Formula	Case	Theory	Remark	Result
CCHCCHCHCHCO* dissociation to CCHCHCHCCHC* + O* at the (111) surface of rhodium	-	harmonic transition-state theory on RPBE//rev-vdW-DF2	-	log10 kf(200 °C) in s⁻¹ -4.1; log10 kf(300 °C) in s⁻¹ -1.1; log10 kf(400 °C) in s⁻¹ 1.0; base-10 logarithm of the per-site reverse rate constant in s⁻¹ at 300 °C and unit coverages -1.5
bare Mo(110)	reaction CoCp(CO)2 → Co(C5H5)(CO)* + CO* (dissociative adsorption), 1.12 nm² cell	transition-state theory on rev-vdW-DF2//r2SCAN+rVV10	r2SCAN+rVV10 missed its lab check on barriers	log10 k_ads→TS (k in s⁻¹) at 100 °C 10.2; log10 k_ads→TS (k in s⁻¹) at 200 °C 10.9; log10 k_ads→TS (k in s⁻¹) at 300 °C 11.3; log10 k_ads→TS (k in s⁻¹) at 400 °C 11.7
a-SiO2 with a surface OH coverage of 4.1 per nm²	reaction O-H* + HfI4 → O-HfI3* + HI at a full inhibitor layer of (dimethylamino)trimethylsilane (bound by SiMe3(NMe2) + H* → SiC3H9* + C2H7N; 2.8 per nm²), cell footprint 1.45 nm²	ωB97M-V//r2SCAN+rVV10	not checked against measurements; an unconfirmed saddle; one patch of a glass that a learned potential made; the slab has a lower form	transition-state level, with the zero of energy at the separated reactants 1.30 eV; barrier height measured from the adsorbed state 1.86 eV; shift of the transition-state energy by the inhibitor, inhibited less uninhibited surface, each at its best site 2.13 eV
a-In-Zn-O (cation ratio In:Zn = 2:1)	O vacancy (charge +1; the missing O was bonded to 1 In and 3 Zn; nearest metals Zn at 1.9 Å, Zn at 2.4 Å, In at 2.4 Å, Zn at 2.5 Å and In at 3.3 Å)	r2SCAN meta-GGA	not checked against measurements; a learned potential made the glass; this form is never the stable one in HSE06	overall ESR hyperfine broadening from In, Ga and H nuclei (standard deviation σ) 397.7 mT; rms EPR linewidth ΔB_rms (whole pattern, In, Ga and H hyperfine structure, top-contributing nucleus left out) 9.7 mT; effective fraction of the ~170-atom cell over which the spin is delocalised (participation ratio) 0.039